Relaxed structures from a DFT study of SiHI2 adsorbed on Ru/Si-terminated CsCl-type RuSi(110) precovered with 14.4 Si per nm²

They can include metastable forms and reference structures, such as a clean host or a free molecule. Learned potentials proposed many of the starting structures, and made any amorphous part.

A slab (HI2Ru32Si47), relaxed in rev-vdW-DF2 with the first 32 atoms held:
82
Lattice="10.1525 0 0 -3.3842 9.5719 0 0 0 25" pbc="T T F"
Ru 0.846 1.196 6
Si 3.384 1.196 6
Ru 5.922 1.196 6
Si 8.46 1.196 6
Si 0 3.59 6
Ru 2.538 3.59 6
Si 5.076 3.59 6
Ru 7.614 3.59 6
Ru -0.846 5.982 6
Si 1.692 5.982 6
Ru 4.23 5.982 6
Si 6.768 5.982 6
Si -1.692 8.375 6
Ru 0.846 8.375 6
Si 3.384 8.375 6
Ru 5.922 8.375 6
Si 0 0 8.072
Ru 2.538 0 8.072
Si 5.076 0 8.072
Ru 7.614 0 8.072
Ru -0.846 2.393 8.072
Si 1.692 2.393 8.072
Ru 4.23 2.393 8.072
Si 6.768 2.393 8.072
Si -1.692 4.786 8.072
Ru 0.846 4.786 8.072
Si 3.384 4.786 8.072
Ru 5.922 4.786 8.072
Ru -2.538 7.179 8.072
Si 0 7.179 8.072
Ru 2.538 7.179 8.072
Si 5.076 7.179 8.072
Ru 0.86 1.19 10.141
Si 3.415 1.23 10.143
Ru 7.601 3.592 10.114
Ru -0.855 5.983 10.148
Ru 4.228 5.986 10.144
Si 6.797 6.021 10.124
Si -1.673 8.403 10.134
Ru 0.846 8.375 10.13
Ru 5.921 8.382 10.133
Si 8.429 1.143 10.154
Ru 5.906 1.2 10.171
Si -0.028 3.537 10.156
Ru 2.558 3.583 10.151
Si 5.082 3.609 10.156
Si 1.668 5.931 10.177
Si 3.358 8.327 10.172
Si 6.722 2.459 12.135
Si -0.043 7.213 12.141
Si 0.029 0.027 12.221
Ru 2.631 0.134 12.209
Ru 9.14 2.241 12.168
Si 1.691 2.359 12.177
Ru 0.749 4.59 12.202
Si -1.665 4.741 12.162
Si 3.42 4.829 12.228
Ru 6.01 4.939 12.191
Ru 2.372 7.026 12.229
Si 5.088 7.163 12.175
Ru -2.475 7.33 12.225
Ru 4.137 9.385 12.229
Si 1.713 9.519 12.195
Ru 4.291 2.577 12.336
Si 3.995 0.93 14.307
Si 7.359 5.727 14.254
Si -0.209 1.24 14.438
Si 7.707 2.014 14.357
Si 5.976 3.722 14.363
Si -0.482 4.921 14.429
Si 0.918 6.812 14.412
Si -0.759 8.566 14.442
Si 6.309 0.133 14.459
Si 1.095 3.207 14.461
Si 3.151 6.014 14.508
Si 4.486 7.96 14.472
Si 7.006 8.202 14.514
Si 3.544 3.444 14.709
Si 3.851 3.03 16.992
H 5.034 2.184 17.349
I 1.842 1.945 18
I 4.272 5.245 18.08

A slab (HI2Ru32Si47), relaxed in rev-vdW-DF2 with the first 32 atoms held:
82
Lattice="10.1525 0 0 -3.3842 9.5719 0 0 0 25" pbc="T T F"
Ru 0.846 1.196 6
Si 3.384 1.196 6
Ru 5.922 1.196 6
Si 8.46 1.196 6
Si 0 3.59 6
Ru 2.538 3.59 6
Si 5.076 3.59 6
Ru 7.614 3.59 6
Ru -0.846 5.982 6
Si 1.692 5.982 6
Ru 4.23 5.982 6
Si 6.768 5.982 6
Si -1.692 8.375 6
Ru 0.846 8.375 6
Si 3.384 8.375 6
Ru 5.922 8.375 6
Si 0 0 8.072
Ru 2.538 0 8.072
Si 5.076 0 8.072
Ru 7.614 0 8.072
Ru -0.846 2.393 8.072
Si 1.692 2.393 8.072
Ru 4.23 2.393 8.072
Si 6.768 2.393 8.072
Si -1.692 4.786 8.072
Ru 0.846 4.786 8.072
Si 3.384 4.786 8.072
Ru 5.922 4.786 8.072
Ru -2.538 7.179 8.072
Si 0 7.179 8.072
Ru 2.538 7.179 8.072
Si 5.076 7.179 8.072
Ru 0.846 1.194 10.147
Si -0.022 3.54 10.149
Ru 2.552 3.584 10.121
Si 5.095 3.622 10.14
Ru 7.606 3.584 10.116
Ru -0.855 5.973 10.148
Si 6.801 6.025 10.136
Si -1.667 8.409 10.14
Ru 0.836 8.37 10.129
Ru 5.925 8.377 10.121
Si 8.427 1.148 10.164
Si 3.403 1.222 10.174
Ru 5.906 1.192 10.161
Si 1.66 5.933 10.177
Ru 4.223 5.986 10.152
Si 3.361 8.328 10.164
Si 0.015 0.028 12.21
Ru 2.647 0.135 12.227
Ru 9.157 2.257 12.199
Si 1.706 2.362 12.192
Si 6.729 2.441 12.159
Ru 4.286 2.567 12.241
Ru 0.776 4.59 12.189
Si -1.649 4.738 12.178
Si 3.402 4.831 12.216
Ru 6.025 4.917 12.189
Ru 2.369 7.051 12.226
Si -0.056 7.203 12.18
Si 5.083 7.154 12.191
Ru -2.479 7.337 12.206
Ru 4.161 9.388 12.206
Si 1.731 9.519 12.183
Si 4.162 1.081 14.234
Si 7.54 5.888 14.281
Si 6.44 0.241 14.436
Si -0.13 1.369 14.432
Si 7.777 2.175 14.429
Si -0.321 5.088 14.414
Si 1.223 3.319 14.483
Si 3.74 3.588 14.511
Si 6.149 3.99 14.494
Si 3.228 6.167 14.453
Si 1.002 7.035 14.47
Si 4.656 8.092 14.497
Si -2.947 8.417 14.463
Si -0.563 8.838 14.935
Si -0.472 9.077 17.265
H 0.817 9.509 17.891
I 1.198 1.145 18.023
I -0.982 6.812 18.173

A slab (HI2Ru32Si47), relaxed in rev-vdW-DF2 with the first 32 atoms held:
82
Lattice="10.1525 0 0 -3.3842 9.5719 0 0 0 25" pbc="T T F"
Ru 0.846 1.196 6
Si 3.384 1.196 6
Ru 5.922 1.196 6
Si 8.46 1.196 6
Si 0 3.59 6
Ru 2.538 3.59 6
Si 5.076 3.59 6
Ru 7.614 3.59 6
Ru -0.846 5.982 6
Si 1.692 5.982 6
Ru 4.23 5.982 6
Si 6.768 5.982 6
Si -1.692 8.375 6
Ru 0.846 8.375 6
Si 3.384 8.375 6
Ru 5.922 8.375 6
Si 0 0 8.072
Ru 2.538 0 8.072
Si 5.076 0 8.072
Ru 7.614 0 8.072
Ru -0.846 2.393 8.072
Si 1.692 2.393 8.072
Ru 4.23 2.393 8.072
Si 6.768 2.393 8.072
Si -1.692 4.786 8.072
Ru 0.846 4.786 8.072
Si 3.384 4.786 8.072
Ru 5.922 4.786 8.072
Ru -2.538 7.179 8.072
Si 0 7.179 8.072
Ru 2.538 7.179 8.072
Si 5.076 7.179 8.072
Ru 0.854 1.188 10.143
Si 3.364 1.168 10.136
Ru 5.918 1.208 10.148
Ru 2.535 3.586 10.128
Si 5.05 3.55 10.128
Ru 7.61 3.601 10.115
Ru 4.228 5.983 10.143
Ru 0.847 8.377 10.129
Ru 5.932 8.361 10.145
Si 8.502 1.241 10.155
Si 0.041 3.639 10.159
Ru -0.855 5.997 10.168
Si 1.732 6.024 10.167
Si 6.752 5.969 10.158
Si -1.718 8.331 10.151
Si 3.424 8.418 10.177
Si 5.031 0.031 12.149
Si 8.383 4.811 12.148
Si 0.033 0.007 12.181
Ru 7.765 0.157 12.196
Ru 4.105 2.287 12.223
Si 1.672 2.362 12.214
Si 6.82 2.383 12.163
Ru -0.759 2.6 12.177
Ru 5.815 4.656 12.194
Si 3.408 4.783 12.177
Ru 1 4.935 12.216
Si 5.049 7.128 12.23
Si 0.061 7.173 12.19
Ru 2.627 7.385 12.225
Ru -0.936 9.443 12.211
Ru 7.465 7.072 12.314
Si 5.487 3.075 14.255
Si -1.246 7.837 14.3
Si 7.023 1.179 14.424
Si 0.415 2.148 14.435
Si -1.065 3.999 14.384
Si 6.89 5.016 14.419
Si 2.312 8.808 14.42
Si 3.473 0.207 14.47
Si 9.156 0.241 14.451
Si 3.012 2.588 14.502
Si 2.435 5.059 14.475
Si 0.264 5.929 14.451
Si 3.819 6.978 14.502
Si 6.376 7.381 14.708
Si 6.912 7.688 16.974
H -2.608 9.001 17.321
I -1.737 5.919 17.888
I 4.727 7.641 18.196

A slab (HI2Ru32Si47), relaxed in rev-vdW-DF2 with the first 32 atoms held:
82
Lattice="10.1525 0 0 -3.3842 9.5719 0 0 0 25" pbc="T T F"
Ru 0.846 1.196 6
Si 3.384 1.196 6
Ru 5.922 1.196 6
Si 8.46 1.196 6
Si 0 3.59 6
Ru 2.538 3.59 6
Si 5.076 3.59 6
Ru 7.614 3.59 6
Ru -0.846 5.982 6
Si 1.692 5.982 6
Ru 4.23 5.982 6
Si 6.768 5.982 6
Si -1.692 8.375 6
Ru 0.846 8.375 6
Si 3.384 8.375 6
Ru 5.922 8.375 6
Si 0 0 8.072
Ru 2.538 0 8.072
Si 5.076 0 8.072
Ru 7.614 0 8.072
Ru -0.846 2.393 8.072
Si 1.692 2.393 8.072
Ru 4.23 2.393 8.072
Si 6.768 2.393 8.072
Si -1.692 4.786 8.072
Ru 0.846 4.786 8.072
Si 3.384 4.786 8.072
Ru 5.922 4.786 8.072
Ru -2.538 7.179 8.072
Si 0 7.179 8.072
Ru 2.538 7.179 8.072
Si 5.076 7.179 8.072
Si 3.417 1.238 10.136
Ru 2.544 3.588 10.121
Si 5.101 3.624 10.141
Ru 7.606 3.581 10.128
Ru 4.227 5.982 10.145
Si -1.673 8.408 10.139
Ru 0.837 8.37 10.117
Ru 5.934 8.371 10.121
Si 8.429 1.148 10.178
Ru 0.84 1.2 10.153
Ru 5.912 1.187 10.151
Si -0.022 3.542 10.163
Si 1.659 5.934 10.164
Ru -0.862 5.977 10.159
Si 6.786 6.008 10.17
Si 3.363 8.328 10.15
Si 0.02 0.045 12.218
Ru 2.642 0.133 12.193
Ru 9.14 2.265 12.228
Si 1.699 2.37 12.197
Si 6.713 2.422 12.182
Ru 4.29 2.555 12.214
Ru 0.776 4.605 12.203
Si -1.654 4.731 12.18
Si 3.401 4.816 12.203
Ru 6.03 4.925 12.215
Ru 2.389 7.044 12.2
Si -0.04 7.224 12.159
Si 5.09 7.15 12.191
Ru -2.483 7.354 12.237
Ru 4.163 9.379 12.191
Si 1.736 9.523 12.179
Si 7.546 5.857 14.223
Si 4.15 1.093 14.276
Si 6.447 0.3 14.41
Si -0.337 5.016 14.439
Si 3.257 6.157 14.428
Si 1.003 6.946 14.429
Si -0.152 1.38 14.455
Si 7.773 2.251 14.471
Si 1.274 3.308 14.499
Si 3.836 3.638 14.464
Si 4.61 8.104 14.483
Si 7.124 8.365 14.511
Si -0.621 8.761 14.494
Si 6.22 4.056 14.977
Si 6.351 4.382 17.31
I -1.514 5.072 18.008
I 4.699 6.123 17.987
H 6.019 3.188 18.152

A slab (HI2Ru32Si47), relaxed in rev-vdW-DF2 with the first 32 atoms held:
82
Lattice="10.1525 0 0 -3.3842 9.5719 0 0 0 25" pbc="T T F"
Ru 0.846 1.196 6
Si 3.384 1.196 6
Ru 5.922 1.196 6
Si 8.46 1.196 6
Si 0 3.59 6
Ru 2.538 3.59 6
Si 5.076 3.59 6
Ru 7.614 3.59 6
Ru -0.846 5.982 6
Si 1.692 5.982 6
Ru 4.23 5.982 6
Si 6.768 5.982 6
Si -1.692 8.375 6
Ru 0.846 8.375 6
Si 3.384 8.375 6
Ru 5.922 8.375 6
Si 0 0 8.072
Ru 2.538 0 8.072
Si 5.076 0 8.072
Ru 7.614 0 8.072
Ru -0.846 2.393 8.072
Si 1.692 2.393 8.072
Ru 4.23 2.393 8.072
Si 6.768 2.393 8.072
Si -1.692 4.786 8.072
Ru 0.846 4.786 8.072
Si 3.384 4.786 8.072
Ru 5.922 4.786 8.072
Ru -2.538 7.179 8.072
Si 0 7.179 8.072
Ru 2.538 7.179 8.072
Si 5.076 7.179 8.072
Ru 0.832 1.213 10.13
Si 3.404 1.227 10.143
Ru 7.61 3.581 10.128
Ru 4.231 5.988 10.138
Si -1.682 8.403 10.139
Ru 0.841 8.366 10.101
Ru 5.926 8.373 10.132
Ru 5.9 1.206 10.169
Si 8.431 1.164 10.173
Si -0.025 3.55 10.168
Ru 2.577 3.571 10.152
Si 5.1 3.612 10.182
Si 1.663 5.945 10.156
Ru -0.851 5.965 10.155
Si 6.794 6.013 10.156
Si 3.36 8.335 10.162
Ru 2.602 0.071 12.126
Si 10.139 0.032 12.17
Si 1.692 2.349 12.221
Ru 9.194 2.293 12.217
Si 6.751 2.416 12.203
Ru 0.811 4.619 12.211
Si -1.661 4.792 12.22
Si 3.376 4.833 12.151
Ru 5.996 4.861 12.185
Ru 2.405 7.082 12.187
Si -0.027 7.221 12.168
Si 5.074 7.153 12.223
Ru -2.487 7.299 12.237
Ru 4.155 9.426 12.214
Si 1.69 9.552 12.169
Ru 4.287 2.494 12.359
Si 0.04 1.541 14.408
Si 3.975 3.988 14.426
Si 7.757 6.107 14.43
Si 3.364 6.384 14.374
Si 6.672 0.403 14.491
Si 7.954 2.375 14.498
Si 1.45 3.493 14.534
Si -0.186 5.178 14.465
Si 1.117 7.138 14.466
Si 4.857 8.244 14.531
Si -2.773 8.606 14.469
Si -0.352 9.06 14.472
Si 4.471 1.338 14.577
Si 6.386 4.233 14.562
Si 4.373 1.883 16.886
H 3.071 2.441 17.37
I 6.139 3.331 17.924
I 1.173 9.205 17.965
